compound	space group	system	method	remark	Bi 4f core-level binding energy shift relative to substitutional Bi on the Si site in charge state +1 [eV]
diamond cubic Si	Fd-3m	Bi on Si's site next to Ge on Si's site, charge +1, atom: Bi with 3 Si at 2.62 Å and 1 Ge at 2.66 Å, part of the defect	PBEsol ΔSCF on r2SCAN geometries	such values missed their lab check, which had only other elements; one k-point can split like atoms by about 0.3 eV; the frozen core may make Bi's shifts too large	-0.03